Calculated properties

Within r2SCAN+rVV10, a Cl atom (in Cl3Zr; bonded to Zr, and to Si of the surface; one of 2 alike) of reacted ZrCl4 (split into Cl3Zr (on Co and Si) and Cl (on Co and Si)) on bare CoSi2(111), ending in a Si-Co-Si trilayer (coverage 0.91 per nm²) (remark: other products may be lower) is found to have a bond length Cl-Zr of 2.56 Å, a bond length Cl-Si (to the surface) of 2.30 Å and a height above the adsorbate-free surface's top heavy atom of 2.2 Å.

A Cl atom (in ClZr; bonded to Zr) of the adsorbed product of the step O-H* + (O)2ZrCl2* → (O)3ZrCl* + HCl (earlier: ZrCl4 binds at O-H and loses Cl as HCl, then the grafted group loses Cl as HCl to another O-H) on a-SiO2 (4.1 OH/nm²) (adsorption density 0.69 nm⁻²) was studied in r2SCAN+rVV10 (remark: one small patch, and a learned potential made the glass; the surface is metastable, as it has a lower form; the product may have lower forms), where its bond length Cl-Zr equals 2.35 Å and its height above the adsorbate-free surface's top heavy atom equals 2.6 Å.

Within r2SCAN+rVV10, a Cl atom (bonded to Zr, and to 2 Ru of the surface; one of 2 alike) of intact adsorbed ZrCl4 on Ru(0001) (clean surface) (adsorption density 0.99 nm⁻²) is found to have a bond length Cl-Zr of 2.57 Å, a shortest bond length Cl-Ru (to the surface) of 2.61 Å, a longest bond length Cl-Ru (to the surface) of 2.62 Å and a height above the adsorbate-free surface's top heavy atom of 2.3 Å.